When CrSi4W (space group #22) is calculated with LAK (remark: doubtful: it includes the strain energy of another functional's geometry), the energy of mixing from CrSi2 and WSi2 in the Fddd structure is 25.09 meV/atom.